Simulation summary

1. Sr2Sb2Se5 [Ima2]: r2SCAN+rVV10 distance to the next valence band 0.71 eV
2. C26H22N2O10S2 [P-1]: r2SCAN+rVV10 distance to the next valence band 0.15 eV